Crystal  Space group  Case  Theory  Remark  Net spin on the atom (in its Voronoi cell) [electrons]  Net s spin on the atom (in its PAW sphere) [electrons]  Net p spin on the atom (in its PAW sphere) [electrons]  Net d spin on the atom (in its PAW sphere) [electrons]
4H-SiC  P63mc  O on C's site next to interstitial H, 4H polytype, charge 0, spin 1/2, on the quasi-cubic site of C, about C1 symmetry, nucleus: Si with 1 H at 1.74 Å and 3 C at 1.86 to 1.89 Å, with the most spin  HSE06  this charge is never the stable one  0.304  0.049  0.149  -0.001